DFT results

LAK run on ordered In0.4Ga0.6N (Imm2, No. 44) (remark: doubtful: it includes the strain energy of another functional's geometry) finished: formation enthalpy = -0.43 eV/atom
DFT-LDA run on W6GeSi2 (P-62m) finished: formation enthalpy = 0.04 eV/atom
HSE06 hybrid DFT run on Al5Rh3Cu2 (P4/mmm, No. 123) (remark: doubtful: it includes the strain energy of another functional's geometry) finished: formation enthalpy = -0.90 eV/atom
AM05 run on YAgSi (P-6m2) finished: formation enthalpy = -0.59 eV/atom
HSE06 hybrid DFT run on PdIrSi2 (Pmn21, No. 31) (remark: doubtful: it includes the strain energy of another functional's geometry) finished: formation enthalpy = -0.79 eV/atom
HSE06 hybrid DFT run on TiYC (P4/nmm, No. 129) finished: formation enthalpy = -0.34 eV/atom
GGA-PBEsol run on ZnCd2S2Te (P3m1, No. 156) finished: formation enthalpy = -0.50 eV/atom
rVV10 run on AlIn5P4As2 (P3m1, No. 156) (remark: doubtful: it includes the strain energy of another functional's geometry) finished: formation enthalpy = -0.24 eV/atom
HSE06 hybrid DFT run on ordered Mg0.8Zn0.2O (C2/m, No. 12) (remark: doubtful: it includes the strain energy of another functional's geometry) finished: formation enthalpy = -2.57 eV/atom
DFT-LDA run on Bi2In6Ca3Sb (C2/m, No. 12) finished: formation enthalpy = -0.47 eV/atom
r2SCAN meta-GGA run on Sr3GaO (Pm-3m) finished: formation enthalpy = -1.37 eV/atom
HSE06 hybrid DFT run on NiRhCaSi2 (I-4m2, No. 119) finished: formation enthalpy = -0.83 eV/atom
PET-MAD-S 1.6 (machine-learned potential) run on ordered Ta0.2Nb0.8N (P-6m2, No. 187) finished: formation enthalpy = -1.37 eV/atom
HSE06 hybrid DFT run on ordered Cs0.5K0.5S (Imm2, No. 44) finished: formation enthalpy = -0.99 eV/atom
r2SCAN+D3(BJ)-ATM run on cubic spinel zinc germanate finished: formation enthalpy = -1.73 eV/atom
optPBE-vdW run on Al6Ir4NbTa (I4/mmm, No. 139) finished: formation enthalpy = -0.73 eV/atom